First-principles data

monoclinic Mg2SnSi2O8 (C2/m) / r2SCAN meta-GGA / conduction-band effective mass 0.41 mₑ
cubic C4H12Br4FeAs (F-43m), at 2 GPa / r2SCAN+rVV10 (remark: doubtful) / conduction-band effective mass 6.47 mₑ